First-principles data

* β-Si3N4 in P63/m, B on Si's site next to a vacancy of N, charge -1, spin 1/2, on the N site with 3 Si at a mean 1.73 Å, about Cs symmetry, nucleus: N with 3 Si at 1.73 to 1.74 Å, 4.49 Å from the atom with the most spin, mean of 2 alike: PBEsol on HSE06 geometries (remark: this charge is never the stable one) a_iso(¹⁴N) 4.12 MHz, dipolar hyperfine coupling T of ¹⁴N (A∥ = A_iso + 2T) 0.18 MHz, ¹⁴N NQCC -2.18 MHz, atomic spin population (Voronoi partitioning) 0.006 electrons